r2SCAN predicts that Sn at the Σ9 (114)[1-10] symmetric tilt grain boundary in fcc Ir (one solute atom per 1.25 nm²) (remark: not checked against measurements; the parted cell's thin grains changed as it relaxed) has a solute segregation energy at the as-cleaved fracture surface, no redistribution to more stable sites, relative to a substitutional site in bulk Ir (negative means attraction to the surface) of -2.55 eV.
r2SCAN gives interfacial Ge in the Ir(111)/Ti-TiN(111) coincidence interface (Ti-terminated TiN) (1 solute per 1.02 nm², 16:13 surface unit cell match, twist angle 13.9°, TiN strain 0.8% and 0.8%) (remark: not checked against measurements; an idealized interface, with no sites tried inside the TiN; the conductor would break within itself first) an E_seg,FS (solute, bulk Ir substitutional site to TiN fracture surface, negative if bound) of -1.27 eV.